Calculated properties

C38H52N2Te2 (P-1, triclinic) by rVV10 (remark: doubtful: the cell isn't fully relaxed) => hole mass (harmonic mean over directions) 2.530 m_e
C3H6Cl6Si3 (P-1, triclinic), at p = 1 GPa by rVV10 => hole mass (harmonic mean over directions) 2.655 m_e
Ruddlesden-Popper Sr2SnO4 (I4/mmm), at 6 GPa by vdW-DF-cx => hole mass (harmonic mean over directions) 1.317 m_e
B2SbAs (Cm, monoclinic), +1% uniaxial deformation along [100] by GGA-PBEsol => hole mass (harmonic mean over directions) 0.295 m_e, energy relative to the unstrained cell 1.158 meV/atom, uniaxial stress, positive in tension 2.391 GPa
Sr2ScAuO6 (Fm-3m, cubic), at p = 6 GPa by GGA-PBEsol (remark: doubtful) => hole mass (harmonic mean over directions) 2.030 m_e
AuCl3 (P21/c), +1% biaxial strain in the (001) plane by LDA (remark: doubtful) => hole mass (harmonic mean over directions) 2.168 m_e
C6H6O4 (P21, monoclinic) by r2SCAN+D3(BJ)-ATM (remark: doubtful) => hole mass (harmonic mean over directions) 4.231 m_e
C7H5NO5 (P-1), +0.75% biaxial strain in the (001) plane by rVV10 (remark: doubtful) => hole mass (harmonic mean over directions) 3.304 m_e
C12H12S4 (P21/c, monoclinic) by SCAN => hole mass (harmonic mean over directions) 0.868 m_e
AsInO3 (Pnma, orthorhombic) by r²SCAN => hole mass (harmonic mean over directions) 2.182 m_e, shear modulus (Hill average) 60.86 GPa, Young's modulus (Hill average) 157.0 GPa, Poisson's ratio (Hill average) 0.290, longitudinal speed of sound in a polycrystal 5.724 km/s
PbHgSn2SeS3 (Cm, monoclinic) by MGGAC (remark: doubtful: the gap is so narrow that the bands may be inverted) => hole mass (harmonic mean over directions) 0.359 m_e
AcCd2BiO6 (R3, rhombohedral) by r²SCAN (remark: doubtful) => hole mass (harmonic mean over directions) 2.586 m_e
C6Cl2N2S4 (P21/c, monoclinic), +2.4% (001) biaxial strain, out-of-plane dimension fixed by LDA => hole mass (harmonic mean over directions) 3.709 m_e
Al2Hf2O7 (C2/m) by r2SCAN+rVV10 => hole mass (harmonic mean over directions) 1.659 m_e
K2MgCl2I2 (I4/mmm, tetragonal) by r²SCAN => hole mass (harmonic mean over directions) 1.139 m_e, median energy of the optical transitions 8.632 eV
GaVO4 (Pnc2, orthorhombic), in the unit cell of GaNbO4 by GGA-PBEsol => hole mass (harmonic mean over directions) 1.905 m_e
Cs2I3Br (C2/m) by GGA-PBEsol (remark: doubtful) => hole mass (harmonic mean over directions) 1.843 m_e
Mn3Al3SiGe2 (Aem2, orthorhombic) by GGA-PBEsol (remark: doubtful) => hole mass (harmonic mean over directions) 1.009 m_e
Zn6S5Te (C2, monoclinic) by r²SCAN => hole mass (harmonic mean over directions) 0.398 m_e
HfSiO4 (I41/amd), -0.5% uniaxial strain along [001] by GLLB-SC => hole mass (harmonic mean over directions) 2.737 m_e
C5H5NO3S (P21/c), at 2 GPa by LDA (remark: doubtful) => hole mass (harmonic mean over directions) 8.147 m_e
C6H4N2O4 (P21/c, monoclinic), at p = 1.5 GPa by r2SCAN+D3(BJ) (remark: doubtful) => hole mass (harmonic mean over directions) 3.332 m_e
AgHF2 (P63/mmc, hexagonal) by GGA-PBEsol (remark: doubtful) => hole mass (harmonic mean over directions) 5.333 m_e
VS2H (R3m, rhombohedral), +3% uniaxial deformation along [1-100], cell otherwise fixed by r²SCAN => hole mass (harmonic mean over directions) 1.492 m_e
MnGe4S5 (I4, tetragonal) by GGA-PBEsol (remark: not the ground state; doubtful: the gap is so narrow that the bands may be inverted) => hole mass (harmonic mean over directions) 0.189 m_e
AlGaSSe2 (P43, tetragonal) by SG4 => hole mass (harmonic mean over directions) 0.442 m_e, energy relative to the Pmm2 order 2.030 meV/atom
ordered PbS0.25Se0.5Te0.25 (P4mm, tetragonal) by r²SCAN => hole mass (harmonic mean over directions) 0.310 m_e
C20H10N4O2 (P-1), at 2 GPa by rVV10 => hole mass (harmonic mean over directions) 2.540 m_e
thortveitite-type In2Ge2O7 (C2/m, monoclinic), under +4.5% shear between [001] and [010] by GGA-PBEsol => hole mass (harmonic mean over directions) 1.177 m_e, energy relative to the unstrained cell 5.117 meV/atom, shear stress 2.783 GPa
CaBi2TiO6 (P-6m2, hexagonal) by GGA-PBEsol (remark: doubtful: the gap is so narrow that the bands may be inverted) => hole mass (harmonic mean over directions) 6.543 m_e
Ag2CaGeS2Se2 (Fmm2, orthorhombic) by r²SCAN => hole mass (harmonic mean over directions) 0.651 m_e
PbZrO3 (R-3, rhombohedral), +1% uniaxial deformation along [0001] by r²SCAN => hole mass (harmonic mean over directions) 0.811 m_e, energy relative to the unstrained cell -0.084 meV/atom, uniaxial stress, positive in tension 0.097 GPa